Within DFT (r2SCAN), the (10-1) surface of LSO (Lu₂SiO₅) is found to have a surface energy of 1.1 J/m². the NiCuAl (11-20) surface [No. 156] (spin-restricted) was studied in DFT (r2SCAN), where its surface energy equals 1.8 J/m². the CuGa₁₁Se₃₀ (-121) surface [No. 1] was studied in r2SCAN+rVV10 (remark: may be polar), where its surface energy equals 0.3 J/m². The (110) surface of FeGa2O4 [Imma] was studied in DFT (r2SCAN), where its surface energy equals 0.9 J/m². Within r2SCAN+rVV10, the Sr₅Ge₃ (213) surface [No. 140] is found to have a surface energy of 0.8 J/m². Within DFT (r2SCAN), the ordered Mg₀.₂₅Zn₀.₇₅O (010) surface [No. 31] is found to have a surface energy of 1.1 J/m². the Sc₂SnO₅ (010) surface [No. 15] was studied in DFT (r2SCAN), where its surface energy equals 1.0 J/m². Within r2SCAN+rVV10, the N₆S₅ (11-1) surface [No. 15] is found to have a surface energy of 0.1 J/m².